DFT results

Q: What does r2SCAN+rVV10 give for InGaSe2 [Pm] (remark: the crystal is unstable)?
A: The reaction energy for release of solid selenium is 1.25 eV per Se atom.

Task: estimate the r2SCAN+rVV10 result for AuLaSe [Pnma, No. 62] (remark: the crystal is unstable).
Answer: reaction energy for release of solid selenium 1.49 eV per Se atom

Q: What does r2SCANh give for Ba8S2Se5 [I4/mmm, No. 139] (remark: the crystal is unstable)?
A: The reaction energy for release of solid selenium is 4.78 eV per Se atom.

Q: What does r2SCAN+rVV10 give for MgAl2Se4 [R-3m] (remark: the crystal is unstable)?
A: The reaction energy for release of solid selenium is 1.65 eV per Se atom.

Q: What does r2SCAN+rVV10 give for Cd6Se5Te [P3m1, No. 156]?
A: The reaction energy for release of solid selenium is 1.43 eV per Se atom.

Task: estimate the r2SCAN+rVV10 result for Cd3Se2Te [Imm2, No. 44].
Answer: reaction energy for release of solid selenium 1.43 eV per Se atom